Simulation summary

Rh7V [P-6m2] / SevenNet-l3i5 (machine-learned potential) / average volume per atom 14 Å³ per atom